First-principles data

diamond cubic Si, Sc interstitial defect, charge +1, spin 1, about C3v symmetry, nucleus: Si with 4 Si at 2.35 to 2.36 Å, 5.97 Å from the atom with the most spin, mean of 3 alike by DD-PBE0 on HSE06 geometries (remark: the ground state is unsure) => Voronoi atomic spin population ρ 0.006 electrons